Simulation summary

Compound, Space group, Case, Theory, Remark, Result
V adatom on Pt(100), -, -, transition-state theory on r2SCAN+rVV10, "this method missed its lab check on barriers; functionals disagree on its spin; the prefactor is assumed, and may be tenfold off", rate per path of exchange with a surface atom (25 °C) 5.3e+06 s⁻¹; rate per path of exchange with a surface atom (100 °C) 8.7e+07 s⁻¹; rate per path of exchange with a surface atom (250 °C) 2.1e+09 s⁻¹; rate per path of exchange with a surface atom (400 °C) 1.2e+10 s⁻¹
monoclinic ZrO₂, -, "point defect Zn_{Zr}, total magnetization (μB): 2 for q = +2, 1 for q = +1", HSE06, the same atoms are lower as another defect; one charge is never the lowest (negative U); such values missed their lab check, "effective phonon energy (charge +2, along the +2/+1 configuration coordinate) 27 meV; relaxation energy (charge +1, from the geometry of charge +2) 1.37 eV; Huang Rhys factor (charge +1, from the geometry of charge +2) 39; effective phonon energy (charge +1, along the +2/+1 configuration coordinate) 31 meV; emission width at 0 K (electron capture at charge +2) 0.51 eV"
aqueous [Co(C3H4N2)(H2O)5]³⁺, -, "octahedral, singlet, ligand bound by 1 ring N, protonated at ring N; ligand, in any protonation state: imidazole", B3LYP-D4/C-PCM with no outer waters, a species may have a lower form, bond length from Co to the ligand's ring N 1.900 Å; shortest bond length from Co to water 1.916 Å; longest bond length from Co to water 1.954 Å
Si(001)-(2×1) surface covered with adsorbed hydrogen, -, "band of the bend of GeH bonded to three Si (2 modes per cell) at the reacting site after the step H* + H* → H2(g) (with one atom from each of two neighbouring top atoms that aren't dimerised (SiH-H and GeH-H); each site atom also has an outer H), slab model with a cell area of 2.4 nm²", rev-vdW-DF2, not checked against measurements; the product may have lower forms, "infrared intensity (per cell, field normal to the surface) 0.2 km/mol"
"m-ZrO₂ (001) slab in vacuum (P21/c, 6 cation layers)", -, "2×1 cell, bare, 2 Ga_Zr + 1 V_O per 54 Å² cell, dopants in the second cation layer", r2SCAN+rVV10, this method missed its lab check; the doped film is only metastable; the doped film is only metastable with the dopants in the middle, segregation energy from the film's middle (negative if favorable) -0.263 eV per Ga
Ge, -, "nearest-neighbor V_{Ge}–Hᵢ pair, at the measured lattice, charge -2, spin 1/2, about Cs symmetry, nucleus: Ge with 4 Ge at 2.46 to 2.54 Å, 2.54 Å from the atom with the most spin, mean of 2 alike", DD-PBE0 on HSE06 geometries, probably depends on the cell's size; sensitive to the k-mesh; the isotropic part lacks core polarization, isotropic ⁷³Ge hyperfine coupling a -21.5 MHz; axial ⁷³Ge hyperfine coupling b (A∥ = a + 2b) -2.93 MHz
"aniline adsorbed on AlN(0001), with three F for every four top Al atoms", -, "adsorbed as the whole molecule, 1.00 per square nanometre", RPBE-D3//r2SCAN+rVV10, not checked against measurements; the slab has an unscreened polarization field; a bond of the surface opens, adsorption energy (negative if bound) -3.21 eV
HfSiO₄, I4₁/amd, "nearest-neighbor Ti_{Hf}–V_{Si} pair, charge -3, spin 1/2, about Cs symmetry, nucleus: Ti with 6 O at 1.75 to 2.39 Å, part of the defect, 3.73 Å from the atom with the most spin", HSE06, transition-metal guests' couplings missed their lab check, principal ⁴⁷Ti hyperfine value (smallest in size) -0.08 MHz; principal ⁴⁷Ti hyperfine value (middle in size) 0.21 MHz; principal ⁴⁷Ti hyperfine value (largest in size) 0.34 MHz; core-polarization part of the isotropic ⁴⁷Ti hyperfine coupling 0.08 MHz
non-crystalline In–Ga–Zn oxide with [In]:[Ga]:[Zn] = 2:1:1, -, "O atom (bonded to 3 In; 3.56 Å from the defect) at an O vacancy with one H 2.1 Å away (charge -1; as H on metal; the missing O was bonded to 2 Ga and 1 Zn; the metals nearest to the vacant site are Ga at 1.6 Å, Zn at 1.9 Å, Ga at 1.9 Å, Ga at 2.7 Å and Zn at 3.4 Å)", LAK on r2SCAN geometries, "such values missed their lab check; a learned potential made the glass; it may ionize in a larger cell; metals trap two of the electrons, and in HSE06 such forms are almost never as stable as charge +1", quadrupole coupling C_Q of ¹⁷O 3.36 MHz
4H-SiC, P63mc, "C on Si's site next to Ti on Si's site, 4H polytype, charge -1, spin 1/2, on the quasi-cubic site of Si and the quasi-cubic site of Si, about C1 symmetry, nucleus: Ti with 4 C at 2.05 to 2.10 Å, part of the defect and with the most spin", PBEsol on HSE06 geometries, "transition-metal guests' couplings missed their lab check; much of the isotropic part may be the PAW potential's error; the orbital term is left out, and may be large", isotropic ⁴⁷Ti hyperfine coupling a 12.3 MHz
Ruddlesden-Popper Sr₄Ti₃O₁₀ with 2 La and 2 Na substituting for Sr per 2 formula units, -, "lowest arrangement found, stress-free, space group Pc, the ideal Ruddlesden-Popper cell's axes a ≤ b, single domain at 0 K and fixed strain", LDA, "the same calculation in r2SCAN+rVV10 missed its lab check; the Ruddlesden-Popper cell can't hold tilts that may lower it; the cell is polar, so this may be a frozen ferroelectric's response; its symmetry isn't settled", "permittivity between fields of ±1 MV/cm (along b) 83.3; polarization induced by 1 MV/cm (along b, in the stiffer sense) 7.14 μC/cm²; energy density stored at 1 MV/cm (along b, in the stiffer sense) 3.41 J/cm³; polarization induced by 1 MV/cm (along b, in the softer sense) 7.44 μC/cm²; energy density stored at 1 MV/cm (along b, in the softer sense) 3.49 J/cm³"
amorphous In-Ga-O with In:Ga = 3:1, -, "O atom (bonded to 4 In at 2.06 to 2.23 Å), defect-free, melt-quenched sample 8", LAK on r2SCAN geometries, such values missed their lab check; a learned potential made the glass, quadrupole coupling C_Q of ¹⁷O 2.31 MHz
luzonite Ga₀.₇₅Al₀.₂₅As, P4̄3m, "point defect Ge_{As}, ordered phase of the alloy", DD-RSH-CAM, -, "distance from the Ge atom to its nearest neighbour, Ga (charge 0) 2.43 Å; displacement of the Ge atom from the lattice site (charge 0) 0.07 Å"
interstitial C near the interface of SiO2 on the polar faces of 4H-SiC (model 3), -, "4.8 Å into the amorphous SiO2 from interface 1, the Si face, (0001), of 4H-SiC against SiO2, bonded to 1 O + 1 Si at charge +2, bonded to 1 O + 2 Si at charge -2", HSE06, one site in one model; one charge is only metastable; includes a wider rearrangement of the stack; the defect moves or rebonds away from this site; its depth differs with its charge; this method missed its lab check; includes rebonding, vertical level above valence band of 4H-SiC (charge -1 to 0) 1.32 eV; relaxation energy after the vertical transition (charge -1 to 0) 2.09 eV; mass-weighted displacement ΔQ between the charge states (0/-1) 16.0 amu^½ Å
the reaction CH2* → CH* + H* on Al-terminated D023-ZrAl3(110), -, -, RPBE//rev-vdW-DF2, not checked against measurements, reaction energy (each species adsorbed separately) 0.58 eV
non-crystalline In–Ga–Zn oxide with [In]:[Ga]:[Zn] = 1:2:1, -, "O atom (bonded to 2 In and 2 Ga; 2.86 Å from the defect) at an O vacancy holding one H (charge -1; as H on metal; the missing O was bonded to 1 In and 2 Ga; nearest metals Ga at 1.9 Å, In at 2.0 Å, Ga at 2.5 Å, Zn at 2.7 Å and In at 3.1 Å)", r²SCAN, "not checked against measurements; a learned potential made the glass; metals trap two of the electrons, and in HSE06 such forms are almost never as stable as charge +1; includes a lasting rearrangement of the glass; without the cell's charged background, about 0.2 eV higher per unit of positive charge; with the core hole its sign may differ", initial-state O 1s binding-energy shift (relative to its element's mean in the defect-free film) 0.11 eV; initial-state O 1s binding-energy shift (relative to the same atom without the defect) -0.18 eV